Calculated properties

1. half-Heusler CuMgSb, -1.5% biaxial strain in the (001) plane: PET-MAD-S 1.6 (machine-learned potential) E$_{strained}$ − E$_{unstrained}$ 3.474 meV/atom, mean in-plane stress σ$_{∥}$ (positive = tensile) -1.932 GPa